Computed values

Formula, System, Functional, Remark, Bonded C–O distance [Å], Bonded C–W distance [Å], Distance from adsorbate C to the bonded surface Cu atom [Å], Vertical distance above the highest heavy atom of the adsorbate-free surface [Å]
bare Cu(111), "C atom (in C4O4W; bonded to O and W, and to Cu of the surface; one of 2 alike) of the adsorbed product of the step W(CO)5* → W(CO)4* + CO* (earlier: W(CO)6 dissociates at its bond to CO), coverage 1.14 per nm²", r2SCAN+rVV10, the product may have lower forms, 1.16, 2.04, 2.34, 2.5